Calculated properties

At the PBEsol level, the band of the bend of CH bonded to two C (mixed with the C-C stretch of CH bonded to two C; the highest in wavenumber of 9 such; one mode per cell) at the reacting site after the step OH* + aniline → NHPh* + H2O on hydroxylated monoclinic HfO2(-111) with terminal and bridging OH densities of 2.3 and 2.3 nm⁻² respectively (1.3 nm² cell) (remark: not checked against measurements; the product may have lower forms) shows an absolute IR intensity A per cell (E-field perpendicular to the surface) of 30 km/mol.

According to PBEsol, the band of the torsion of OH bonded to Si (mixed with the bend of OH bonded to Hf and Si; one mode per cell) at the reacting site before the step O-H* + (O)2HfCl2* → (O)3HfCl* + HCl (earlier: HfCl4 binds at O-H and loses Cl as HCl, then the grafted group loses Cl as HCl to another O-H) on amorphous SiO2 with a surface OH density of 4.1 nm⁻² (1.5 nm² cell) (remark: not checked against measurements; one small patch, and a learned potential made the glass; rough, from few k-points) has an in-plane IR intensity per cell (x + y) of 59 km/mol.

At the r2SCAN+rVV10 level, the band of the symmetric C-H stretch of CH3 bonded to O (2 modes per cell) at the reacting site after the step Si-H* + Si(nPr)(OMe)3 → Si-Si(nPr)(OMe)2* + MeOH on Si(100)-(2×1), with one H on each dimer atom (1.2 nm² cell) (remark: not checked against measurements; this method's intensities are noisy on Si and Ge, and weak ones by twofold or more; the product may have lower forms) shows an absolute IR intensity A per cell (E-field perpendicular to the surface) of 29 km/mol.

At the PBEsol level, the band of the scissor of NH2 bonded to two Si (one mode per cell) at the reacting site after the step N-MoF5* + NH3 → N-MoF4(NH2)* + HF (earlier: MoF6 binds at N-H and loses F as HF; one surface proton had also moved) on β-Si3N4(0001) with 6.0 NH2/nm² and 6.0 NH/nm² (1.5 nm² cell) (remark: not checked against measurements; the product may have lower forms; rough, from few k-points) shows an in-plane IR intensity per cell (x + y) of 120 km/mol.

According to r2SCAN+rVV10, the band of the Ge-H stretch of GeH bonded to three Ge (one mode per cell) at the reacting site before the step SiH2Cl2(g) → SiHCl2* + H* (at two bonded surface atoms (bare Ge and bare Ge)) on otherwise H-saturated Ge(110) surface (1.4 nm² cell) (remark: not checked against measurements; this method's intensities are noisy on Si and Ge, and weak ones by twofold or more) has an absolute IR intensity A per cell (E-field perpendicular to the surface) of 12 km/mol.

At the rev-vdW-DF2 level, the band of the symmetric C-H stretch of CH3 bonded to Si (2 modes per cell) at the reacting site after the step O-H* + SiMe2(NMe2)2 → O-SiMe2(NMe2)* + HNMe2 on hydroxyl-terminated α-Al2O3(0001) (15.3 μ-OH/nm²) (1.4 nm² cell) (remark: not checked against measurements; the product may have lower forms) shows an absolute IR intensity A per cell (E-field perpendicular to the surface) of 4.6 km/mol.